Q: What does ωB97M-V/SMD//B3LYP-D4 give for the aqueous SiF3-CH2Si(OH)3 + F⁻ reaction (Si-C cleavage, SiC or SiCO cluster model) (3 further explicit waters, etchant at 1 mol/L, associative path) (remark: this method missed its lab check)?
A: The ΔG of the reactant complex vs. separated reactants (25 °C) is 15.6 kJ/mol, the G_rel of the Si–O bond-forming, H-transfer transition state TS1 (25 °C, zero at separated reactants) is 36.3 kJ/mol, the ΔG(INT1, adduct) at 25 °C relative to separated reactants is 9.8 kJ/mol, the G_rel of TS2 (Si–F forming, 3 × H transfer, 25 °C, zero at isolated reactants) is 56.7 kJ/mol, the relative free energy at 25 °C of the adduct formed as the second intermediate, with the sum of the isolated reactants set to zero is 6.4 kJ/mol and the Gibbs energy of the third transition state relative to the separated reactants (Si-C breaking and H transfer, 25 °C) is 99.8 kJ/mol.